Computed values

ZnCPN (space group Fdd2) by PET-OMAD-S (machine-learned potential) (remark: doubtful: the cell and its end members may not have kept one structure) => energy of mixing ΔE$_{mix}$ (reference states: ZnCN$_{2}$ and ZnCP$_{2}$, both in space group I$\bar{4}$2d) 17.31 meV atom⁻¹